Computed values

With HSE12s, we obtain for the (110) MgAu2Bi surface (P4/mmm, tetragonal) (12.1 Å thick film) (remark: doubtful: it includes the strain energy of another functional's geometry) a surface formation energy of 0.5 J/m².
Calculations on the (110) Sc3TiIr4 surface (P4/mmm, tetragonal) (10.9 Å thick film) with HSE06 (remark: doubtful: it includes the strain energy of another functional's geometry) yield a surface formation energy of 2.1 J/m².